Calculated properties

* trigonal AlBN₂ [P3m1, no. 156]: PW91 (remark: doubtful: it includes the strain energy of another functional's geometry) formation energy per atom -1.17 eV per atom
* MoNi4 [I4/m]: PBE (remark: doubtful: it includes the strain energy of another functional's geometry) formation energy per atom -0.07 eV per atom